{"formula": "In2Na", "sg": "Fd-3m, no. 227", "xc": "r²SCAN", "density [g cm⁻³]": 5.13, "decomposition energy (negative if stable) [meV atom⁻¹]": 39, "cohesive energy (E_coh) [eV per atom]": 2.12, "Fermi-level density of states [per eV per atom]": 0.49}
{"formula": "CaN2Os", "sg": "Cm, no. 8", "case": "no spin", "xc": "r²SCAN+rVV10", "ΔE_f [eV per atom]": -0.45}
{"formula": "O3U", "sg": "Fm-3m, no. 225", "xc": "r²SCAN", "net magnetization [Bohr magnetons per atom]": 0.00}
{"formula": "Cl6Rb2Se", "sg": "Fm-3m, no. 225", "xc": "r²SCAN+rVV10", "compression modulus [GPa]": 19}